Simulation summary

Calculations on ordered AlP<sub>0.25</sub>As<sub>0.75</sub> (Pmm2, orthorhombic) (-2.4% biaxial strain in the (001) plane, other dimensions held) with DFT-PBEsol yield a total energy per atom referenced to zero strain of 14.57 meV/atom and a mean in-plane normal stress in the tension-positive convention of -4.535 GPa.

With r2SCAN+D3(BJ), we obtain for zinc-blende CdTe (+1% uniaxial strain along [111], other dimensions held) a total energy per atom referenced to zero strain of 0.581 meV/atom and a tension-positive uniaxial stress of 0.696 GPa.

With rev-vdW-DF2, we obtain for MoSeTe (Pm, monoclinic) (+1% uniaxial strain along [001]) a total energy per atom referenced to zero strain of 0.216 meV/atom and a tension-positive uniaxial stress of 0.416 GPa.

With BLYP, we obtain for CdSiMoO<sub>6</sub> (P312, trigonal) (+3.6% uniaxial strain along [1-100], other dimensions held) a total energy per atom referenced to zero strain of 11.68 meV/atom and a tension-positive uniaxial stress of 8.201 GPa.

Calculations on InPtZn intermetallic (Imma, orthorhombic) (+1.2% uniaxial strain along [001]) with PET-OMat-S (machine-learned potential) yield a total energy per atom referenced to zero strain of 0.969 meV/atom and a tension-positive uniaxial stress of 1.199 GPa.

Calculations on In<sub>2</sub>GaAlSbAs<sub>3</sub> (Cm, monoclinic) (-1.5% uniaxial strain along [100]) with DFT-PBEsol yield a total energy per atom referenced to zero strain of 1.895 meV/atom and a tension-positive uniaxial stress of -1.405 GPa.

Calculations on hexagonal close-packed Ti (-1.6% biaxial strain in the (0001) plane) with EAM (force field) yield a total energy per atom referenced to zero strain of 5.648 meV/atom and a mean in-plane normal stress in the tension-positive convention of -3.422 GPa.

With PET-OMat-S+D3(BJ) (machine-learned potential), we obtain for ordered WSe<sub>0.25</sub>S<sub>1.75</sub> (Cm, monoclinic) (-3.6% biaxial strain in the (100) plane) a total energy per atom referenced to zero strain of 41.70 meV/atom and a mean in-plane normal stress in the tension-positive convention of -11.04 GPa.

With rev-vdW-DF2, we obtain for Sc<sub>2</sub>Ge<sub>2</sub>Te<sub>5</sub> (P-3m1, trigonal) (+0.5% biaxial strain in the (11-20) plane) a total energy per atom referenced to zero strain of 0.271 meV/atom and a mean in-plane normal stress in the tension-positive convention of 0.353 GPa.

With PET-OMat-S (machine-learned potential), we obtain for Nb2W2As3P5 (Cm) (+2% uniaxial strain along [010], other dimensions held) a total energy per atom referenced to zero strain of 4.665 meV/atom and a tension-positive uniaxial stress of 4.309 GPa.

With DFT-PBE, we obtain for lithium tantalum niobium oxide (Li<sub>2</sub>TaNbO<sub>6</sub>) (C2, monoclinic) (-1.5% biaxial strain in the (001) plane) a total energy per atom referenced to zero strain of 4.802 meV/atom and a mean in-plane normal stress in the tension-positive convention of -3.727 GPa.

Calculations on barium zirconium lead oxide (Ba<sub>2</sub>ZrPbO<sub>6</sub>) (P4/mmm, tetragonal) (-1.2% biaxial strain in the (001) plane) with SevenNet-l3i5 (machine-learned potential) yield a total energy per atom referenced to zero strain of 4.004 meV/atom and a mean in-plane normal stress in the tension-positive convention of -3.438 GPa.

With TPSS, we obtain for Cs<sub>2</sub>AgSbCl<sub>6</sub> double perovskite (+5.4% shear strain between [110] and [001]) a total energy per atom referenced to zero strain of 2.282 meV/atom and a shear stress τ of 0.429 GPa.

Calculations on magnesium zinc oxide (Mg<sub>2</sub>ZnO<sub>3</sub>) (I4/mmm, tetragonal) (+4.5% shear strain between [001] and [110]) with rigid-ion Morse (force field) yield a total energy per atom referenced to zero strain of 6.574 meV/atom and a shear stress τ of 5.004 GPa.

Calculations on wurtzite BP (+1% biaxial strain in the (0001) plane) with PET-OMat-S (machine-learned potential) yield a total energy per atom referenced to zero strain of 3.192 meV/atom and a mean in-plane normal stress in the tension-positive convention of 4.284 GPa.

With PET-MAD-S 1.6 (machine-learned potential), we obtain for B19 TiPd (+4.5% uniaxial strain along [010], other dimensions held) a total energy per atom referenced to zero strain of 20.98 meV/atom and a tension-positive uniaxial stress of 8.696 GPa.

Calculations on indium gallium aluminum oxide (In<sub>2</sub>GaAlO<sub>6</sub>) (Cm, monoclinic) (+2.4% uniaxial strain along [100], other dimensions held) with DFT-PBE yield a total energy per atom referenced to zero strain of 3.416 meV/atom and a tension-positive uniaxial stress of 4.056 GPa.

With DFT-PBE, we obtain for ordered Sn<sub>0.1</sub>Ge<sub>0.7</sub>Si<sub>0.2</sub> (R3m, rhombohedral) (+2% biaxial strain in the (0001) plane) a total energy per atom referenced to zero strain of 7.695 meV/atom and a mean in-plane normal stress in the tension-positive convention of 2.619 GPa.

With SevenNet-l3i5 (machine-learned potential), we obtain for MnFe<sub>6</sub>Pt<sub>2</sub>Pd intermetallic (P4mm, tetragonal) (+0.5% uniaxial strain along [001]) (remark: doubtful: it relaxed to a cell whose proportions differ from the given one's by over 8%) a total energy per atom referenced to zero strain of 0.089 meV/atom and a tension-positive uniaxial stress of 0.333 GPa.

With DFT-PBE, we obtain for copper gallium iodide (CuGaI<sub>4</sub>) (I-4, tetragonal) (+2.25% biaxial strain in the (001) plane, other dimensions held) a total energy per atom referenced to zero strain of 1.413 meV/atom and a mean in-plane normal stress in the tension-positive convention of 0.186 GPa.

With DFT-r2SCAN, we obtain for KSrZrNbO6 (P4/nmm) (+0.75% biaxial strain in the (001) plane) a total energy per atom referenced to zero strain of 1.729 meV/atom and a mean in-plane normal stress in the tension-positive convention of 2.990 GPa.

Calculations on TaW6 (Fmmm) (+2% biaxial strain in the (010) plane) with EAM (force field) yield a total energy per atom referenced to zero strain of 19.49 meV/atom and a mean in-plane normal stress in the tension-positive convention of 9.307 GPa.

Calculations on FeSi-type CoGe (+1.8% shear strain between [001] and [110]) with PET-OMat-S+D3(BJ) (machine-learned potential) yield a total energy per atom referenced to zero strain of 1.118 meV/atom and a shear stress τ of 1.672 GPa.

With DFT-PBEsol, we obtain for ordered AlP<sub>0.5</sub>As<sub>0.5</sub> (R3m, rhombohedral) (+3% uniaxial strain along [0001], other dimensions held) a total energy per atom referenced to zero strain of 8.888 meV/atom and a tension-positive uniaxial stress of 4.377 GPa.